Crystal & Symmetry & Functional & Total magnetic moment per atom [μB/atom] \\
\hline
monoclinic MnFe5 & P2/m, monoclinic & PBEsol & 1.9 \\